With transition-state theory on rev-vdW-DF2//r²SCAN+rVV10, we obtain for the reaction O-H* + RuO4 → O-RuO3(OH)* at a full inhibitor layer of trimethoxy(phenyl)silane (bound by SiPh(OMe)3 + H* → SiC8H11O2* + CH4O; 2.1 per nm²) on amorphous SiO2 with 4.1 OH per nm² (1.45 nm² cell, gas at 10 Pa) (remark: not checked against measurements; one patch of a glass that a learned potential made; the product can fall back, so it assumes a further step that takes 1 s; the slab has a lower form; with estimated vibrations) a log10 of the net rate per site in s⁻¹, ignoring competing reactions (150 °C) of -23.1, a log10 of the net rate per site in s⁻¹, ignoring competing reactions (250 °C) of -21.0 and a log10 of the net rate per site in s⁻¹, ignoring competing reactions (350 °C) of -19.6.
Calculations on the reaction O-H* + HfI4 → O-HfI3* + HI at a full inhibitor layer of (dimethylamino)trimethylsilane (bound by SiMe3(NMe2) + H* → SiC3H9* + C2H7N; 2.5 per nm²), less one molecule per cell, on amorphous HfO2 with 6.7 OH per nm² (1.19 nm² cell, gas at 10 Pa) with transition-state theory on HSE06-D3(BJ)//r²SCAN+rVV10 (remark: not checked against measurements; a higher saddle may lie on the way; a lower path may exist; from a constrained structure, not a true saddle; one patch of a glass that a learned potential made; the rate leaves out the wait in a deeper state, so may be far too fast; the top may be a constrained point on the way into the layer; with estimated vibrations) yield a log10 of the net rate per site in s⁻¹, ignoring competing reactions (150 °C) of 2.3, a log10 of the net rate per site in s⁻¹, ignoring competing reactions (250 °C) of 3.8 and a log10 of the net rate per site in s⁻¹, ignoring competing reactions (350 °C) of 3.9.
Calculations on the reaction [C2H3O2]* + Hf(OiPr)4 → OiPr* + [C2H3O2]Hf(OiPr)3 (Hf(OiPr)4 = tetraisopropoxohafnium) at a full inhibitor layer of acetic acid (bound by AcOH + NH2* → C2H3O2* + NH3; 4.3 per nm²) on amorphous Si₃N₄, surface groups: 4.3 NH₂/nm² + 4.3 NH/nm² (1.16 nm² slab cell, gas phase at 10 Pa) with transition-state theory on ωB97M-V//r²SCAN+rVV10 (remark: not checked against measurements; crowded by its periodic images; its edge-sharing tetrahedra may be unusually reactive; one patch of a glass that a learned potential made; the slab has a lower form; with estimated vibrations) yield a log10 of the net rate per site in s⁻¹, ignoring competing reactions (150 °C) of -18.7, a log10 of the net rate per site in s⁻¹, ignoring competing reactions (250 °C) of -16.4 and a log10 of the net rate per site in s⁻¹, ignoring competing reactions (350 °C) of -14.9.
With transition-state theory on HSE06-D3(BJ)//r²SCAN+rVV10, we obtain for the reaction MoCl5 → MoCl4* + Cl* at a full inhibitor layer of butylphosphonic acid (bound by BuPO3H2 + OH* → PC4H10O3* + H2O; 5.4 per nm²) on amorphous Al₂O₃ surface bearing 7.2 OH groups per nm² (1.11 nm² slab cell, gas phase at 10 Pa) (remark: not checked against measurements; from a constrained structure, not a true saddle; one patch of a glass that a learned potential made; the final products' energy is unknown; the reference layer relaxed to a lower form; the slab has a lower form; with estimated vibrations) a log10 of the net rate per site in s⁻¹, ignoring competing reactions (250 °C) of -92.6, a log10 of the net rate per site in s⁻¹, ignoring competing reactions (400 °C) of -72.5 and a log10 of the net rate per site in s⁻¹, ignoring competing reactions (550 °C) of -59.7.
With transition-state theory on rev-vdW-DF2//r²SCAN+rVV10, we obtain for the reaction Ru(EtCp)(dmpd) → Ru(dmpd)* + EtCp* (Ru(EtCp)(dmpd) = (2,4-dimethylpentadienyl)(ethylcyclopentadienyl)ruthenium) on pristine W(110) (1.13 nm² slab cell, gas phase at 10 Pa) (remark: this method missed its lab check on sticking probabilities; a higher saddle may lie on the way; crowded by its periodic images; the adsorbed molecule has a nearly broken bond; the saddle may be that of another motion) a log10 of the net rate per site in s⁻¹, ignoring competing reactions (150 °C) of 1.8, a log10 of the net rate per site in s⁻¹, ignoring competing reactions (250 °C) of 3.9, a log10 of the net rate per site in s⁻¹, ignoring competing reactions (350 °C) of 4.0 and a log10 of the net rate per site in s⁻¹, ignoring competing reactions (450 °C) of 3.8.
Calculations on the reaction Hf(NMe2)4 → C8H23HfN4* + H* (by C-H scission; Hf(NMe2)4 = tetrakis(dimethylamido)hafnium) at a full inhibitor layer of hexamethyldisilazane (bound by SiMe3(NHSiMe3) → Si2C6H18N* + ½ H2; 1.9 per nm²) on pristine Ru(0001) (1.57 nm² slab cell, gas phase at 10 Pa) with transition-state theory on rev-vdW-DF2//r²SCAN+rVV10 (remark: not checked against measurements; assumes that the H is carried off; other bonds change too; with estimated vibrations) yield a log10 of the net rate per site in s⁻¹, ignoring competing reactions (150 °C) of -8.9, a log10 of the net rate per site in s⁻¹, ignoring competing reactions (250 °C) of -8.5 and a log10 of the net rate per site in s⁻¹, ignoring competing reactions (350 °C) of -8.2.